First-principles data

| Compound | Space group | Method | Remark | Theoretical energy gap [eV] |
|---|---|---|---|---|
| calcium peroxide | Fm-3m, #225 | HSE | doubtful: a missing or small moment may come from starting with too little spin, or none | 0.00 |
| ordered Hf0.5Ti0.5NiCuIn | I-4, #82 | GGA-PBEsol | - | 0.00 |